Computed values

Formula	Symmetry	Case	Theory	Remark	Result
Hf3Cr2C2N3	I4mm	-	PBEsol+DMFT	-	max. long-lived d moment (PM state) 2.989 μ_B; largest instantaneous d-electron local moment 3.201 μ_B
tetragonal YFe2CoC (yttrium iron cobalt carbide)	P4/mmm	-	PBEsol	without LO-TO splitting	highest optical phonon frequency at Γ 553 cm⁻¹
Sc3BiSeS5	P21/m	-	HSE06	-	calculated bandgap 2.34 eV
trigonal NiIr2Si2 (nickel iridium silicide)	P-3m1	cell parameters taken from RuIr2Si2	PBEsol	-	mean nearest-neighbor separation 2.402 Å; ⟨d_NN⟩ (Ni site, 6-fold coordination) 2.481 Å